Computed values

Calculations on Si_Hf-Sc_Hf in HfO2 [Pca21, orthorhombic] (charge 0, spin 1/2, about C1 symmetry, nucleus: Hf with 7 O at 2.01 to 2.65 Å, 2.65 Å from the atom with the most spin, mean of 2 alike) with PBEsol on HSE06 geometries (remark: a lower, rearranged state exists; the electron may be partly the host's own; the isotropic part lacks core polarization) yield an A_iso(¹⁷⁷Hf) of -6.64 MHz and a ¹⁷⁷Hf dipolar HFC A_dip (A∥ = A_iso + 2A_dip) of 0.17 MHz.